{"formula": "lithium and indium co-doped ZnO, rocksalt phase, at 4.17% and 4.17% of the cation sites, respectively", "case": "zero external stress, random alloy modelled by one Zn₄₄Li₂In₂O₄₈ SQS", "xc": "r2SCAN+rVV10", "effective coordination number of O": 5.9, "mean bond length of O [Å]": 2.131}
{"formula": "near-interface V_O, monoclinic HfO₂(001) on amorphous SiO₂", "case": "6.2 Å into the amorphous SiO2 from interface 1, at a site bonded to 2 Si, Fermi level at the VBM of monoclinic HfO2, against O2 molecules", "xc": "r²SCAN", "remark": "one site in one model; includes a wider rearrangement of the stack; not converged with the cell's size; not checked against measurements", "formation energy (charge +2) [eV]": 2.17}
{"formula": "AlMe3 adsorbed on Si0.5Ge0.5(100)-(2×1), with one H on each dimer atom", "case": "molecularly adsorbed at 0.82 per nm²", "xc": "r2SCAN+rVV10", "remark": "not checked against measurements; one random arrangement of the alloy; counts from the monomer, though the vapour can be largely dimers; at best metastable, as a reacted form is lower in r2SCAN+rVV10", "adsorption energy (negative if bound) [eV]": -0.55}
{"formula": "surface ring cyclo[CH₂CH₂CH₂CH₂CH] on Si-terminated IrSi(011) (in the setting with b < a < c)", "xc": "rev-vdW-DF2", "remark": "this method missed its lab check", "formation energy (against CH4(g) and H2(g)) [eV]": 2.87}
{"formula": "Mg_Zn with added H near the a-HfO₂/a-InGaZn₄O₇ interface", "case": "depth in a-InGaZn₄O₇ = 2.3 Å, relative to interface 1", "xc": "HISS", "remark": "one site in one model; shallow levels aren't counted", "stable charge across the gap of amorphous InGaZn4O7 [e]": 1}
{"formula": "RuO₄ on Al-terminated RuAl(100) with 22.3 Ru atoms per nm² preadsorbed", "case": "slab area 1.07 × 10⁻¹⁴ cm² per cell", "xc": "r2SCAN+rVV10//rev-vdW-DF2", "remark": "the same calculation in rev-vdW-DF2 missed its lab check on clean surfaces; the program warned about an electronic state; it may split as it lands; the surface itself rearranges; the layer is metastable", "change in adsorption energy from the clean surface (positive if weaker) [eV]": -0.77}
{"formula": "surface reaction CH₃C(C)C(C)CHCHCC* + O* ⟶ CH₂C(C)C(C)CHCHCC* + OH* on the Ru(0001) slab", "xc": "RPBE//rev-vdW-DF2", "remark": "not checked against measurements", "reaction energy (each species adsorbed separately) [eV]": 0.83}
{"formula": "the gas-phase dissociative ionization e⁻ + ScCl3(AsH3) → ScCl2(AsH3)⁺ + Cl + 2 e⁻", "xc": "r2SCAN-D4//ωB97X-D3(BJ)", "remark": "not checked against measurements", "thermochemical threshold energy at 0 K [eV]": 11.53}
{"formula": "gas-phase reaction GaH3(SMe2) → GaH3 + Me2S", "xc": "a collision-limit estimate on PBE0-D3(BJ)", "remark": "not checked against measurements", "log10 of an upper bound on the high-pressure rate constant in s⁻¹ (200 °C)": 8.1, "log10 of an upper bound on the high-pressure rate constant in s⁻¹ (300 °C)": 9.5, "log10 of an upper bound on the high-pressure rate constant in s⁻¹ (400 °C)": 10.6}
{"formula": "the aqueous cleavage of the Si-N bond of Si(OSiH3)2(NH2)-NHSiH3 (a cluster model of silicon oxynitride) by acid hydrolysis with H3O⁺", "case": "3 further explicit waters, etchant at 1 mol/L, associative path", "xc": "ωB97M-V/SMD//B3LYP-D4", "remark": "this method missed its lab check; in ωB97M-V/SMD it lies below a neighboring minimum, so is no barrier from that side", "Gibbs energy of the second transition state relative to the separated reactants (H transfer, 25 °C) [kJ/mol]": 14.2}
{"formula": "a stack of Si3N4 on Si(111)", "case": "interface 1", "xc": "TASK", "remark": "one small model of the interface; the same calculation in HSE06 missed its lab check", "valence band offset (VBM of Si less that of amorphous Si3N4) [eV]": 1.39, "conduction band offset (CBM of amorphous Si3N4 less that of Si) [eV]": 2.12}
{"formula": "vanadium disilicide (VSi₂)", "sg": "P6₂22, no. 180", "case": "vanadium antisite on the Si site", "xc": "r2SCAN + dilute-defect thermodynamics", "remark": "not checked against measurements", "effective (Arrhenius) formation energy at 300 °C (stoichiometric crystal) [eV]": 2.08, "effective (Arrhenius) formation energy at 300 °C (0.2 at.% excess Si) [eV]": 5.21, "effective (Arrhenius) formation energy at 300 °C (0.2 at.% excess V) [eV]": 0.00}